HSE06 hybrid DFT predicts that a sheet of GeSb2Se2Te2 (remark: doubtful) has an electron affinity χ of 4.5 eV.